Q: What does r2SCAN give for La6FePd2 (P21/c)?
A: The Pd 4d orbital occupancy per atom is 9.2 and the palladium 4d band centre (filled states only, Fermi level at zero) is -3.46 eV.

Task: estimate the r2SCAN result for MgPdTe (magnesium palladium telluride) (F-43m).
Answer: CIELAB lightness L* 65, a* coordinate in CIELAB color space 0.00, CIE b* -1 and CIELAB chroma 1

Q: What does r2SCAN+rVV10 give for YScSe3 (yttrium scandium selenide) (C2)?
A: The average net Bader charge per Y atom is 1.94 e, the average net Bader charge per Sc atom is 1.81 e and the average net Bader charge per Se atom is -1.25 e.

Task: estimate the HSE06 result for C20H34N2NiO10 (P-1).
Answer: calculated bandgap energy 3.9 eV

Task: estimate the r2SCAN + SOC result for Ca3Al2P4 (Pnnm).
Answer: VB spin splitting 0.00 meV, coefficient α of the SOC-induced valence-band spin splitting 0.00 eV Å, spin-orbit-induced spin splitting in the conduction band 0.00 meV and spin-splitting parameter α of the conduction band 0.00 eV Å

Q: What does r2SCAN give for the Ba-In-Ga compound BaIn4Ga3 (P4/mmm)?
A: The Ga–Ga nearest-neighbor distance is 2.53 Å, the NN In–Ga separation is 2.85 Å and the NN Ba–In separation is 3.64 Å.

Task: estimate the r2SCAN+U result for Li2PuMo2O10 (lithium plutonium molybdenum oxide) (P-1).
Answer: volume magnetization μ_0M 0.10 T

Q: What does r2SCAN give for the In-Al compound In5Al (Cm)?
A: The hyperbolic spectral bandwidth Δ(ħω) is 0.00 eV and the average imaginary part of the interband relative permittivity (800–2500 nm) is 79.